AuCoO2 (space group R-3m), (11-20) surface, 4.3 Å film; DFT-r2SCAN; average nearest-neighbour interatomic distance 1.893 Å; separation of the film's two opposite outermost atomic planes 2.886 Å; smallest interatomic separation 1.832 Å